compound & space group & case & theory & remark & result & experiment \\
\hline
SnCu2Te3 & Cm & - & r2SCAN meta-GGA & - & length of lattice vector a 7.482 angstrom; length of lattice vector b 12.98 angstrom; lattice constant c 4.362 angstrom; density 6.059 g/cc; mean nearest-neighbour (NN) spacing 2.609 angstrom; mean nearest-neighbour (NN) distance of tin for a coordination number of 4 2.826 angstrom & SnCu2Te3 (cubic, F-43m): density = 6.23 g/cm³ \\
EuH2C2O6 & Amm2 & substitutional Si on the C site (site 1 of 3), substituted fraction x = 1/8 & GAM & - & net magnetic moment of the simulation cell (spin only) 24 Bohr magnetons; largest single-site spin moment (m_max) 6.287 Bohr magnetons & - \\
ordered In0.75Al0.25Sb & P3m1 & (11-20) surface, 11.3 Å thick film & rVV10 & doubtful: it includes the strain energy of another functional's geometry & E_surf 0.45 J/m^2 & - \\
Zn2CaCs2Se4 & C2/m & - & GGA-PBEsol & - & transverse sound velocity vt of the polycrystalline aggregate 1.883 km s⁻¹; Debye temperature from elastic wave velocities 203.2 K & - \\
BiAuPtBaSb & P2_1/m & (100) surface, 9.8 Å thick film & HSE12s+SOC & - & D(E) averaged from about 0.2 eV below to about 0.2 eV above EF 0.338 states/eV per atom & - \\
InAu2Zr3 & P4/mmm & neutral Zr vacancy defect (next to 4 Au, 4 In and 4 Zr), 24-atom supercell & GGA-PBEsol & - & D(E) averaged from about 0.4 eV below to about 0.4 eV above EF 0.937 states/eV per atom & - \\
ordered In0.375Ga0.625Se0.5S0.5 & P3m1 & substitutional Te on the Se site (site 2 of 4), substituted fraction x = 1/12 & HSE06+D3(BJ) & - & theoretical widest DOS gap near the Fermi level EF 1.530 eV; theoretical energy separation between the highest filled and lowest empty states 1.530 eV & - \\
In2Cu9Zr & R-3m & neutral In vacancy defect, 36-atom supercell & r²SCAN+SOC & - & D(E) averaged from about 0.4 eV below to about 0.4 eV above EF 0.439 states/eV per atom & - \\
CsLaPbF6 & P321 & - & PET-MAD-S 1.6 (machine-learned potential) & - & formation enthalpy -3.51 eV per atom & - \\
Mo3TaSSe7 & P3m1 & neutral Mo vacancy defect (site 2 of 3), 36-atom supercell & HSE06+D3(BJ) & - & D(E) averaged from about 0.4 eV below to about 0.4 eV above EF 0.321 states/eV per atom & - \\
CuNiF6 & R-3 & (11-20) surface, 4.9 Å thick film & HSEsol & - & net spin moment 0.38 μB per atom & - \\
ordered InP0.4Sb0.6 & Cm & neutral Sb on the In site (site 3 of 5), 40-atom supercell & r2SCAN meta-GGA & - & average outward breathing displacement of the defect's nearest neighbours 0.054 angstrom; largest host-atom relaxation distance 0.150 angstrom & - \\
Ti2GeO6 & C2/c & (001) surface, 10.1 Å thick film & GGA-PBEsol & - & ionization potential (IP) 7.48 eV & - \\
MnCoLa2O6 & P2_1/c & (010) surface, 10.8 Å thick film & GGA-PBEsol & - & vacuum work function 4.59 eV & - \\
L1₂-ordered AgPt3 & - & substitutional vanadium on the Ag site, substituted fraction x = 1/8 & HSE06 hybrid DFT & - & D(E) averaged from about 0.4 eV below to about 0.4 eV above EF 0.689 states/eV per atom & - \\
NiScP & Pnma & (100) surface, 6.3 Å thick film & DFT-LDA & - & D(E) averaged from about 0.2 eV below to about 0.2 eV above EF 0.776 states/eV per atom & - \\
VTiO4 & Pmma & - & GGA-PBEsol & - & net spin moment 0.16 μB per atom & - \\
SrI4 & P-1 & neutral I self-interstitial, 30-atom supercell & mBEEF & - & net magnetic moment of the simulation cell (spin only) 1 Bohr magnetons; largest single-site spin moment (m_max) 0.317 Bohr magnetons & - \\
ordered AlAs0.25Sb0.75 & I-42m & - & MACE-MPA-0 (machine-learned potential) & - & formation enthalpy -0.23 eV per atom & - \\
Co3ZrB2 & R-3m & substitutional Y on the Zr site (site 1 of 2), substituted fraction x = 1/6 & DFT-LDA & doubtful: it includes the strain energy of another functional's geometry & energy of substitution 0.74 eV & - \\
Co3Ru5 & P3m1 & - & PET-OMat-S (machine-learned potential) & - & elastic stiffness coefficient c44 119.9 GPa; Hill-averaged Poisson ratio 0.259; isotropic aggregate VP 6.192 km s⁻¹; transverse sound velocity vt of the polycrystalline aggregate 3.530 km s⁻¹; Debye temperature from elastic wave velocities 499.2 K & - \\
VHf & Pm-3m & - & GGA-PBEsol & - & net spin moment 0.97 μB per atom & - \\
1T-VSe2 & P-3m1 & S substituting for Se, 1 in 18 & r²SCAN+D3(BJ) & doubtful: the cells may differ in a second way, such as a distortion that only some of them made, so their differences needn't come from the stated change & energy of substitution -0.50 eV & - \\
Pd2Au2Ag3 & C2/m & (110) surface, 11.0 Å film & optB88-vdW & doubtful: it includes the strain energy of another functional's geometry & E_surf 1.46 J/m^2 & - \\
SrLaCu2Ga12 & I4/mmm & - & r2SCAN meta-GGA & - & average volume per atom 18.7 A^3/atom & - \\
PtCaF6 & R-3 & substitutional Cd on the Ca site, substituted fraction x = 1/4 & r2SCAN meta-GGA & - & length of lattice vector a 5.182 angstrom; lattice constant c 14.83 angstrom; average distance from the dopant site to its 6 nearest neighbors 2.240 angstrom; change in average atomic volume -1.828 % & - \\
AlNaSe2 & I4/mcm & (100) surface, 3.8 Å thick film & HSE06 hybrid DFT & - & E_surf 0.14 J/m^2 & - \\
AuCuIn & - & (001) film, about 14 Å thick (on the ordered crystal's own axes), with Sn for the outermost In & HISS & doubtful & D(E) averaged from about 0.2 eV below to about 0.2 eV above EF 0.304 states/eV per atom & - \\
ordered Mg0.2Cd0.8Se & I-4 & - & PET-OMat-S (machine-learned potential) & - & elastic stiffness coefficient c44 22.40 GPa; Hill-averaged Poisson ratio 0.342; isotropic aggregate VP 3.653 km s⁻¹; transverse sound velocity vt of the polycrystalline aggregate 1.792 km s⁻¹; Debye temperature from elastic wave velocities 194.4 K & - \\
Al3Ni2CoRu2 & R3m & (11-20) surface, 4.1 Å thick film & GGA-PBEsol & - & net spin moment 0.35 μB per atom & - \\
Sc3InAl4N8 & Cm & Ge substituting for Al (site 4 of 4), 1 in 8 & r²SCAN+D3(BJ) & - & energy of substitution 4.30 eV & - \\
Pt2Ta3ZrGe4 & Cm & - & GGA-PBEsol & doubtful: the cell and its end members may not have kept one structure & ΔH_mix relative to Zr2PtGe2 (C2/m) and Ta2PtGe2 (C2/m) 11.57 meV/atom & - \\